Q: What does r2SCAN give for Re in Ni at 600 K?
A: The Gibbs energy of GB segregation is -0.080 eV, the lowest site segregation energy ΔE_seg is -0.128 eV and the change in crystal volume due to one solute atom is 4.38 Å³.

Task: estimate the r2SCAN result for K in Al at 900 K.
Answer: Gibbs energy of GB segregation -1.71 eV, lowest site segregation energy ΔE_seg -2.53 eV and change in crystal volume due to one solute atom 22.2 Å³

Task: estimate the r2SCAN result for Sr in Cu at 750 K.
Answer: Gibbs energy of GB segregation -1.95 eV, lowest site segregation energy ΔE_seg -2.33 eV and change in crystal volume due to one solute atom 20.6 Å³

Task: estimate the r2SCAN result for Ba dissolved in Ag at 500 K.
Answer: Gibbs energy of GB segregation -1.27 eV, lowest site segregation energy ΔE_seg -1.60 eV and change in crystal volume due to one solute atom 26.1 Å³

Q: What does r2SCAN give for Na dissolved in Cu at 800 K?
A: The Gibbs energy of GB segregation is -0.741 eV, the lowest site segregation energy ΔE_seg is -0.889 eV and the change in crystal volume due to one solute atom is 7.10 Å³.

Task: estimate the r2SCAN result for Cr dissolved in Cu at 600 K.
Answer: Gibbs energy of GB segregation -0.309 eV, lowest site segregation energy ΔE_seg -0.399 eV and change in crystal volume due to one solute atom 3.88 Å³

Task: estimate the r2SCAN result for Au dissolved in Cu at 550 K.
Answer: Gibbs energy of GB segregation -0.324 eV, lowest site segregation energy ΔE_seg -0.631 eV and change in crystal volume due to one solute atom 7.04 Å³